DFT results

| compound | system | method | remark | core-level Co 2p3/2 binding energy (from the Fermi level, calibrated to one measured line) [eV] |
|---|---|---|---|---|
| clean Co(0001) | surface Co atom (bonded to 9 Co, and to Mo of the adsorbate; 0.1 Å below the adsorbate-free surface's top heavy atom) beside intact adsorbed MoO2Cl2, coverage 1.19 per nm² | r²SCAN ΔSCF on r²SCAN+rVV10 geometries | its lab check passed, but had no case like this; partly dissociated, with a bond stretched by over 18%; its calibration, in a metal, may not carry over; at best metastable, as a reacted form is lower; about the mean of a spin-split line | 778.43 |
| bare CoSi2(111), ending in a Si-Co-Si trilayer | surface Co atom (bonded to 7 Si, and to Ge of the adsorbate; 0.5 Å below the adsorbate-free surface's top heavy atom) beside reacted GeH4 (split into GeH2 (on Co and Si) and 2 × H (on Si)), coverage 0.91 per nm² | RPBE ΔSCF on r²SCAN+rVV10 geometries | its lab check passed, but had no case like this; its calibration, in a metal, may not carry over; other products may be lower | 778.69 |